DFT results

Calculations on YZn (Cmcm) (cell parameters taken from YAl) with HSE06 (remark: doubtful: it relaxed to a cell whose proportions differ from the given one's by over 8%) yield a density of states N(E) averaged over approximately EF ± 0.2 eV of 0.890 states/eV per atom and a ⟨vF⟩ of 3.452 10⁵ m/s. With HSE06, we obtain for Be5Se2Te3 (I-4m2) (at 3 GPa) a V/N of 19.3 Å3/atom.